Computed values

Q: What does hybrid DFT (HSE06) give for hafnium incorporated on the magnesium sublattice (HfMg) in MgAl<sub>2</sub>O<sub>4</sub> spinel?
A: The shortest Hf–O bond length, q = +2 is 1.94 Å, the off-centre displacement of the Hf atom at charge +2 is 0.00 Å, the shortest Hf–O bond length, q = +1 is 1.94 Å, the off-centre displacement of the Hf atom at charge +1 is 0.22 Å, the shortest Hf–O bond length, q = 0 is 1.92 Å and the off-centre displacement of the Hf atom at charge 0 is 0.32 Å.

Q: What does DFT (r2SCAN) give for hafnium incorporated on the titanium sublattice (HfTi) in Pb<sub>2</sub>ZrTiO<sub>6</sub> in R3m?
A: The shortest Hf–O bond length, q = +1 is 2.02 Å, the off-centre displacement of the Hf atom at charge +1 is 0.07 Å, the shortest Hf–O bond length, q = 0 is 2.02 Å and the off-centre displacement of the Hf atom at charge 0 is 0.06 Å.

Task: estimate the hybrid DFT (HSE06) result for Hf on Ti's site in rhombohedral BaTiO3 in R3m (remark: this charge state isn't settled).
Answer: shortest Hf–O bond length, q = +1 2.03 Å, off-centre displacement of the Hf atom at charge +1 0.13 Å, shortest Hf–O bond length, q = 0 2.04 Å and off-centre displacement of the Hf atom at charge 0 0.12 Å

Q: What does DD-RSH-CAM give for hafnium incorporated on the titanium sublattice (HfTi) in anatase TiO<sub>2</sub> in I4<sub>1</sub>/amd (remark: this charge state isn't settled)?
A: The shortest Hf–O bond length, q = +2 is 1.96 Å, the off-centre displacement of the Hf atom at charge +2 is 0.07 Å, the shortest Hf–O bond length, q = 0 is 2.03 Å and the off-centre displacement of the Hf atom at charge 0 is 0.00 Å.

Task: estimate the DD-RSH-CAM result for hafnium incorporated on the aluminum sublattice (HfAl) in YAG (Y<sub>3</sub>Al<sub>5</sub>O<sub>12</sub>) in Ia-3d (lattice site of multiplicity 16 and Wyckoff letter a, bonded to 6 O, bond lengths averaging 1.92 Å) (remark: this charge state isn't settled).
Answer: shortest Hf–O bond length, q = +1 2.05 Å, off-centre displacement of the Hf atom at charge +1 0.00 Å, shortest Hf–O bond length, q = -1 2.02 Å and off-centre displacement of the Hf atom at charge -1 0.19 Å

Task: estimate the DD-RSH-CAM result for hafnium incorporated on the silicon sublattice (HfSi) in sinoite (Si<sub>2</sub>ON<sub>2</sub>).
Answer: shortest Hf–O bond length, q = -3 2.06 Å and off-centre displacement of the Hf atom at charge -3 0.53 Å